Calculated properties

r2SCAN+D3(BJ)-ATM predicts that a copper substitutional on silver (Cu_Ag) (site 1 of 2) in PtAg3 (I4/mmm) (1 in every 24 substituted) has a substitution energy of 0.3 eV. SevenNet-0 (machine-learned potential) predicts that F substituting for O (site 1 of 2) in TaTi2O6 (P42/mnm) (1 in 24) has a substitution energy of 0.2 eV. r²SCAN predicts that In substituting for Si (site 2 of 3) in La2TiIr3Si4 (C222) (1 in 12) has a density of states within about 0.4 eV of the Fermi level of 0.618 states/eV per atom. GGA-PBEsol predicts that CaCu3Si2Ge2O12 (C2/m) has a bulk modulus of 238 GPa. r²SCAN predicts that Cu5In (10-10) (P-62m) (11.9-Å-thick slab) has a surface energy of 1.6 J/m². GGA-PBEsol gives Al2SiSe (I-42d) a hole mass (harmonic mean over directions) of 0.556 m_e, a shear modulus (Hill average) of 31.25 GPa, a Young's modulus (Hill average) of 80.48 GPa, an elastic constant C11 of 89.52 GPa, an elastic constant C12 of 51.48 GPa and an elastic constant C13 of 47.84 GPa. MS-PBEl gives an isolated sheet of TaWS4 (Pmmn) (1 ML) (remark: doubtful) a work function of 5.8 eV. r2SCAN+SOC predicts that Al substituting for Ga in Ca4GaP (P4/mmm) (12.5% Al) has a density of states within about 0.4 eV of the Fermi level of 0.409 states/eV per atom.